| crystal | method | minimum atom–atom distance between film and substrate [Å] | interfacial dipole shift [eV] |
|---|---|---|---|
| cubic Li<sub>3</sub>Sb(100) covered by cubic ScS(100) | r2SCAN+rVV10 | 2.28 | 0.652 |
| cubic CuI(110) covered by orthorhombic CoGe<sub>2</sub>(110) | r2SCAN+rVV10 | 2.41 | -0.301 |
| cubic CaO(100) covered by cubic PrH<sub>2</sub>(111) | r2SCAN+rVV10 | 2.29 | 1.34 |
| Pm-3n V3Sn(100) on P63mc AlN(10-10) | r2SCAN+rVV10 | 1.98 | 1.18 |
| Pm-3m LaPd3(110) on F-43m CuI(110) | r2SCAN+rVV10 | 2.46 | -1.94 |
| cubic AlSb(110) covered by cubic PrCd(110) | r2SCAN+rVV10 | 2.79 | -0.745 |
| hexagonal InGaO<sub>3</sub>(0001) covered by hexagonal Co(0001) | r2SCAN+rVV10 | 1.89 | -0.809 |
| P63/mmc AuSn(10-11) on P42/mnm SnO2(110) | r2SCAN+rVV10 | 2.12 | -1.60 |